DFT results

Compound	Space group	Case	Theory	Remark	Result
IrPtRu2Ni4Si4	I4mm, No. 107	-	PBEsol+SOC	-	density of states within about 0.4 eV of the Fermi level 0.833 states/eV per atom; largest spin moment on one atom 0.202 μB; largest orbital moment on one atom, in size 0.010 μB
Al3BP3Sb	P3m1	-	HSE06	-	volume 20.2 Å³/atom
ordered Ba0.5Sr0.25Ca0.25S	P2/m, No. 10	-	r2SCAN	-	formation energy -2.43 eV/atom
In3Te4	R-3m, No. 166	+0.75% uniaxial strain along [1-100]	HSE06+D3(BJ)	-	density of states within about 0.2 eV of the Fermi level 0.175 states/eV per atom; energy relative to the unstrained cell 0.332 meV/atom; uniaxial stress, positive in tension 0.475 GPa
BeHgS2	Cm	+1.5% biaxial strain in the (001) plane	r2SCAN	without LO-TO splitting	highest zone-center phonon frequency 541 cm-1
Mg3SSe2	Immm, No. 71	-2% biaxial strain in the (001) plane	PBEsol	-	lowest optical phonon at the zone centre (negative if imaginary) 106.9 cm⁻¹; mean lattice thermal conductivity at 300 K 8.593 W/(m K); mean lattice thermal conductivity at 300 K with a single isotope of each element 8.794 W/(m K)
YZrTe	P4/nmm, No. 129	-	MACE-MPA-0 (machine-learned potential)	-	volume 25.2 Å³/atom
RuSn2	I4/mcm, No. 140	+1.6% biaxial strain in the (100) plane, other dimensions held	PBEsol	-	density of states within about 0.2 eV of the Fermi level 0.670 states/eV per atom; energy relative to the unstrained cell 9.304 meV/atom; mean in-plane stress, positive in tension 4.620 GPa